{"compound": "magnesium gallium selenide", "space_group": "I4̄", "method": "HSE06", "elastic Debye temperature [K]": 243.3}